- Co$_2$BeO$_4$ (#62): HSE06 computed band gap E$_g$ 3.64 eV
- (10$\bar{1}$7) ordered WTe$_{0.25}$S$_{1.75}$ surface (#160): r2SCAN+D4 (remark: may be polar) γ$_{surf}$ 0.75 J/m^2
- (102) TaAgF$_6$ surface (#132): the study of adsorption in HSE06 (starting from r2SCAN's structures) HSE06 adsorption energy of CO -0.47 eV
- (12$\bar{3}$0) Rh$_6$La$_7$ surface (#176): r2SCAN work function 2.17 eV
- ordered Ga$_{0.25}$Al$_{0.75}$Sb$_{0.5}$As$_{0.5}$ (#115), interstitial H atom: the study of a defect (r2SCAN+rVV10, against HSE06's band edges) defect formation energy (DFE) with E$_F$ at the center of the band gap, under defect-favoring growth conditions 1.46 eV
- (001) NiCuO$_2$ surface (#141): r2SCAN γ$_{surf}$ 0.62 J/m^2
- β-Ba$_3$Ge$_4$ (#136): r2SCAN crystallographic density D$_x$ 5.15 g/cm3, atomization energy per atom 3.78 eV atom⁻¹
- Sn$_3$BaO$_4$ (#190): r2SCANh computed smallest direct band-gap energy E$_g$,dir 2.47 eV, computed band-gap energy (incl. SOC) 2.44 eV, crystallographic density D$_x$ 5.96 g/cm3, energy relative to competing phases 122 meV atom⁻¹